Calculated properties

compound, space group, case, functional, remark, result
rhombohedral AlLaO₃, -, "Ca(La)–Ca(La), in its lowest form at each charge", DD-r2SCAN, not checked against measurements, (0/+) charge transition level above the VBM 0.36 eV
amorphous In-Zn-O with In:Zn = 1:5, -, "O atom (bonded to 2 In and 2 Zn; 2.96 Å from the defect) at interstitial H (charge +1; as a hydroxyl; nearest metals Zn at 2.2 Å, Zn at 2.3 Å, Zn at 2.4 Å, Zn at 2.5 Å and Zn at 2.6 Å)", LAK on r2SCAN geometries, such values missed their lab check; a learned potential made the glass, ¹⁷O QCC (C_Q) 2.10 MHz
ZrSiO4, I41/amd, "La on Zr's site next to N on O's site, charge 0, spin 1, about Cs symmetry", DD-PBE0 on HSE06 geometries, such values missed their lab check; the ground state is unsure; not corrected for spin contamination, ZFS parameter D (spin-spin only) 45785 MHz; spin-spin ZFS parameter abs(ESS) 332 MHz
amorphous In-Ga-Zn-O (In:Ga:Zn = 1:4:1), -, "O atom (neighbours Ga at 1.84 Å (which has 3 O), Ga at 2.11 Å (4 O), Ga at 2.16 Å (6 O), Ga at 2.19 Å (5 O); 2.23 Å from the defect) at an O vacancy holding one H (charge -1; as H on metal; the missing O was bonded to 1 In and 3 Ga; nearest metals Ga at 1.8 Å, Ga at 2.0 Å, In at 2.5 Å, Ga at 2.5 Å and Ga at 3.1 Å)", r2SCAN ΔSCF, "not checked against measurements; a learned potential made the glass; metals trap two of the electrons, and in HSE06 such forms are almost never as stable as charge +1; without the cell's charged background, about 0.2 eV higher per unit of positive charge", O 1s core-level shift (CLS) from the mean O binding energy in the pristine film -0.57 eV
hexagonal MoP, No. 187, "freestanding 3.02 nm thick membrane with (0001) surface orientation, made, 19 atomic layers, both faces Mo-terminated, with 5.5 O atoms/nm² adsorbed in an ordered layer on the top face, 300 K, current along [1-100]", DFT-r2SCAN, not checked against measurements, ballistic Landauer conductance per width 21.4 G₀/nm; Sharvin conductance per unit cross section GSh/A 0.548 ×10¹⁵ S/m²; ballistic conductance per unit area relative to bulk 0.924; ratio of electrical conductivity to that of the bulk for a common constant relaxation time 0.669; ballistic conductance relative to the clean film along the same crystal direction 0.945
bixbyite In2O3, Ia-3, "N on O's site, net spin 1 μB at charge 0 and 0 μB at charge -1", HISS + one-dimensional multiphonon theory with HSE06 coupling, "the host also self-traps holes; other routes probably dominate; such values missed their lab check badly, and real capture can be far faster", "direct multiphonon hole capture cross-section at 300 K, charge state -1 4.4e-20 cm²"
cassiterite (SnO₂), -, "In(Sn), net spin 1 μB at charge 0 and 0 μB at charge -1", DD-r2SCAN, such values missed their lab check, "Eem^vert (e⁻ capture, initial q = 0) 1.44 eV; vertical hole photoionization energy of the defect in charge state 0 2.55 eV"
Ti(CH₃)Cl₃ on aluminum-terminated γ-TiAl(110) with a pre-existing hydrogen coverage of 8.8 atoms per nm², -, 1.37 nm² cell, optB88-vdW//rev-vdW-DF2, the same calculation in rev-vdW-DF2 missed its lab check on clean surfaces, Ead (negative = bound) -2.55 eV; weakening of adsorption relative to the clean surface (positive if weaker) -0.16 eV